Computed values

## Nb₃Mg in Pm3̄m
r²SCAN results
D(E) averaged from about 0.2 eV below to about 0.2 eV above E_F: 1.292 states/eV per atom

## ordered Fe₂In₀.₅Al₀.₅B₂ in Cmmm
r²SCAN results
remark: not the ground state
D(E) averaged from about 0.2 eV below to about 0.2 eV above E_F: 0.170 states/eV per atom
near-E_F spin polarization: 34.76 %
largest on-site spin moment: 1.616 μ_B